First-principles data

CO₂ on the unpassivated, Ti-terminated (111) surface of TiN (coverage 1.08 per nm², intact) was studied in rev-vdW-DF2 (remark: the program warned about an electronic state; at best metastable, as a reacted form is lower in r2SCAN+rVV10), where its shortest bond from adsorbate C to surface Ti equals 2.13 Å.